Crystal	Space group	Theory	Result
C22H16F6O2S2	P-1	r²SCAN+rVV10	rigidity modulus 4.4 GPa; Young's modulus (Y) 11.8 GPa; Poisson ratio 0.34; crystallographic density Dx 1.65 g/cm³; bulk modulus of elasticity 11.5 GPa; universal anisotropy index (5G_V/GR + KV/KR − 6) 2.5
Cs₂AgZn₂F₇	I4/mmm, No. 139	r2SCAN	effective hole mass parallel to the ab plane 20 mₑ
Ag₂Al₂SnS₆	C2/m, No. 12	r2SCAN	principal EFG component Vzz at the Sn site -5.11 ×10²¹ V/m²; asymmetry parameter η of the Sn EFG tensor 0.26
ZrTi₂ZnN	P4/mmm, No. 123	r2SCAN	Weiss temperature 63 K